Compound & Case & Theory & Result \\
\hline
gaseous Cu(NHMe) & name: (methylamido)copper & ωB97X-D3(BJ) & E_ZPE 1.444 eV; lowest harmonic vibrational frequency 182 cm^-1; highest harmonic frequency ω_max 3541 cm^-1 \\
gaseous HfCl4(PMe3)⁺ & doublet, cation of: tetrachloro(trimethylphosphine)hafnium & ωB97X-D3(BJ) & E_ZPE 3.246 eV \\